First-principles data

When the Mg-Au-Al compound MgAu2Al [#139] is calculated with LAK (remark: doubtful: it includes the strain energy of another functional's geometry), the Mg3Al–Au3Al mixing energy (I4/mmm endmembers as reference) is -353.5 meV atom⁻¹.